LaCu3Ge2 (P6_3/mmc, #194) | hybrid DFT (HSE06) (remark: doubtful: it includes the strain energy of another functional's geometry) | heat of formation -0.41 eV/atom
VZnGa2 (I-4m2, #119) | PET-OMat-S (machine-learned potential) | heat of formation -0.12 eV/atom
RhZn2Ga (P6_3/mmc, #194) | DFT-PBEsol | heat of formation -0.33 eV/atom
MnAg7AuCu2 (Cm, #8) | DFT-PBEsol | heat of formation 0.08 eV/atom
Sr2PdAg3Sb4 (P-4m2, #115) | DFT-PBEsol | heat of formation -0.51 eV/atom
IrPtTe6 (R-3, #148) | r2SCAN-L (remark: doubtful: it includes the strain energy of another functional's geometry) | heat of formation -0.18 eV/atom
ScPtNiSn (F-43m, #216) | r2SCAN+rVV10 | heat of formation -0.76 eV/atom
Ti4N5 (I4/m) | PET-OMAD-S (machine-learned potential) | heat of formation -1.70 eV/atom